DFT results

Calculations on polar orthorhombic (Pca21) Hf0.5Zr0.5O2 with Sc on 6.25% of the cation sites and H on 3.12% of the anion sites (zero external stress, random alloy modelled by one Hf15Zr15Sc2O62H2 SQS) with PBEsol (remark: not checked against measurements) yield a Hill-averaged bulk modulus of 210 GPa and a shear modulus G (VRH) of 104 GPa.
Calculations on non-centrosymmetric orthorhombic Pca21 ZrO2 co-substituted with N on 1.56% of the anion positions and H on 1.56% of the anion positions (Zr32O62NH periodic cell, no epitaxial constraint, relaxed lattice) with PBEsol (remark: not checked against measurements) yield a Hill-averaged bulk modulus of 210 GPa and a shear modulus G (VRH) of 102 GPa.